{"formula": "KRbLiHgF6", "sg": "F-43m", "xc": "SevenNet-0 (machine-learned potential)", "shear modulus (Hill average) [GPa]": 13.76, "Young's modulus (Hill average) [GPa]": 36.53, "highest zone-centre vibration of the computed cell [cm⁻¹]": 376.9, "Poisson's ratio (Hill average)": 0.327, "longitudinal speed of sound in a polycrystal [km/s]": 3.379, "transverse speed of sound in a polycrystal [km/s]": 1.712}
{"formula": "orthorhombic Mg2Zn2S3Se", "sg": "Pmm2", "xc": "PET-OMat-S (machine-learned potential)", "shear modulus (Hill average) [GPa]": 23.65, "Young's modulus (Hill average) [GPa]": 62.45, "Poisson's ratio (Hill average)": 0.320, "longitudinal speed of sound in a polycrystal [km/s]": 5.231, "transverse speed of sound in a polycrystal [km/s]": 2.689, "elastic Debye temperature [K]": 317.6}
{"formula": "cubic hafnium rhodium carbide Hf2Rh6C", "sg": "Fm-3m", "xc": "PET-OMAD-S (machine-learned potential)", "shear modulus (Hill average) [GPa]": 98.96, "Young's modulus (Hill average) [GPa]": 259.0, "elastic constant C11 [GPa]": 328.9, "elastic constant C12 [GPa]": 173.9, "elastic constant C44 [GPa]": 116.5, "Poisson's ratio (Hill average)": 0.309}
{"formula": "orthorhombic Fe-Ag-Cu compound FeAg6Cu2", "sg": "Fmmm", "xc": "MACE-MPA-0 (machine-learned potential)", "shear modulus (Hill average) [GPa]": 32.11, "Young's modulus (Hill average) [GPa]": 86.60, "highest zone-centre vibration of the computed cell [cm⁻¹]": 187.9, "Poisson's ratio (Hill average)": 0.349, "longitudinal speed of sound in a polycrystal [km/s]": 3.818, "transverse speed of sound in a polycrystal [km/s]": 1.840}
{"formula": "rhombohedral Au-Cu compound Au2Cu3", "sg": "R-3m", "xc": "EAM (force field)", "shear modulus (Hill average) [GPa]": 36.03, "Young's modulus (Hill average) [GPa]": 99.02, "elastic constant C11 [GPa]": 193.3, "elastic constant C12 [GPa]": 106.6, "elastic constant C13 [GPa]": 95.09, "elastic constant C33 [GPa]": 200.4}
{"formula": "orthorhombic Ir-Cu-Al compound IrCu2Al4", "sg": "Cmmm", "xc": "PET-OMAD-S (machine-learned potential)", "shear modulus (Hill average) [GPa]": 78.64, "Young's modulus (Hill average) [GPa]": 197.4, "Poisson's ratio (Hill average)": 0.255}
{"formula": "tetragonal Ir-Pt-Al-Co compound Ir4Pt2Al3Co3", "sg": "I4/mmm", "xc": "PET-OMat-S (machine-learned potential)", "shear modulus (Hill average) [GPa]": 94.38, "Young's modulus (Hill average) [GPa]": 246.7, "highest zone-centre vibration of the computed cell [cm⁻¹]": 333.5, "energy of mixing from Ir2PtAl3 and Ir2PtCo3 in the P4/mmm structure [meV/atom]": 43.13, "Poisson's ratio (Hill average)": 0.307, "longitudinal speed of sound in a polycrystal [km/s]": 4.834}
{"formula": "orthorhombic Mn-Fe-Co-Ni compound MnFe2Co3Ni4", "sg": "Pmm2", "xc": "SevenNet-0 (machine-learned potential)", "shear modulus (Hill average) [GPa]": 63.27, "Young's modulus (Hill average) [GPa]": 170.4, "highest zone-centre vibration of the computed cell [cm⁻¹]": 277.5, "energy of mixing from MnFe5Ni4 and MnCo5Ni4 in the Pmmm structure [meV/atom]": 2.079, "Poisson's ratio (Hill average)": 0.347, "longitudinal speed of sound in a polycrystal [km/s]": 5.501}
{"formula": "tetragonal Zr-Ti-Sn compound ZrTiSn", "sg": "I4/mmm", "xc": "PET-OMat-S (machine-learned potential)", "shear modulus (Hill average) [GPa]": 50.89, "Young's modulus (Hill average) [GPa]": 131.7, "elastic constant C11 [GPa]": 138.7, "elastic constant C12 [GPa]": 96.66, "elastic constant C13 [GPa]": 73.29, "elastic constant C33 [GPa]": 195.8}
{"formula": "rhombohedral Ca-Cu-Al compound CaCu2Al", "sg": "R-3m", "xc": "PET-OMat-S (machine-learned potential)", "shear modulus (Hill average) [GPa]": 32.21, "Young's modulus (Hill average) [GPa]": 81.19, "elastic constant C11 [GPa]": 149.4, "elastic constant C12 [GPa]": 49.21, "elastic constant C13 [GPa]": 17.13, "elastic constant C33 [GPa]": 78.71}
{"formula": "triclinic Zn2SiGeP3Sb", "sg": "P1", "xc": "DFT-HSE06", "shear modulus (Hill average) [GPa]": 48.15, "Young's modulus (Hill average) [GPa]": 119.3, "energy of mixing from Zn2Si2P3Sb and Zn2Ge2P3Sb in the C2 structure [meV/atom]": 0.116, "Poisson's ratio (Hill average)": 0.239, "longitudinal speed of sound in a polycrystal [km/s]": 5.707, "transverse speed of sound in a polycrystal [km/s]": 3.342}
{"formula": "tetragonal Fe-Co compound Fe4Co3", "sg": "I4/mmm", "xc": "MACE-MPA-0 (machine-learned potential)", "shear modulus (Hill average) [GPa]": 107.0, "Young's modulus (Hill average) [GPa]": 274.7, "elastic constant C11 [GPa]": 311.9, "elastic constant C12 [GPa]": 161.8, "elastic constant C13 [GPa]": 166.4, "elastic constant C33 [GPa]": 289.3}
{"formula": "Hg5S3Se2", "sg": "C2", "xc": "PET-OMAD-S+D3(BJ) (machine-learned potential)", "shear modulus (Hill average) [GPa]": 12.28, "Young's modulus (Hill average) [GPa]": 34.46, "Poisson's ratio (Hill average)": 0.403}
{"formula": "Cd2SeS", "sg": "Cmmm", "xc": "Stillinger-Weber (force field)", "shear modulus (Hill average) [GPa]": 27.54, "Young's modulus (Hill average) [GPa]": 71.17, "energy of mixing from CdSe and CdS in the P42/mnm structure [meV/atom]": 2.794, "Poisson's ratio (Hill average)": 0.292, "longitudinal speed of sound in a polycrystal [km/s]": 4.394, "transverse speed of sound in a polycrystal [km/s]": 2.381}
{"formula": "monoclinic Cu-Ag-Al compound Cu4Ag2Al9", "sg": "C2", "xc": "EAM (force field)", "shear modulus (Hill average) [GPa]": 36.19, "Young's modulus (Hill average) [GPa]": 97.80, "highest zone-centre vibration of the computed cell [cm⁻¹]": 289.1, "energy of mixing from Ag2Al3 and Cu2Al3 in the Immm structure [meV/atom]": 4.311, "Poisson's ratio (Hill average)": 0.351, "longitudinal speed of sound in a polycrystal [km/s]": 5.577}
{"formula": "tetragonal Sc-Ag-Al compound Sc5Ag4Al", "sg": "P4/mmm", "xc": "PET-MAD-S 1.6 (machine-learned potential)", "shear modulus (Hill average) [GPa]": 37.71, "Young's modulus (Hill average) [GPa]": 97.29, "elastic constant C11 [GPa]": 106.3, "elastic constant C12 [GPa]": 61.30, "elastic constant C13 [GPa]": 63.25, "elastic constant C33 [GPa]": 106.2}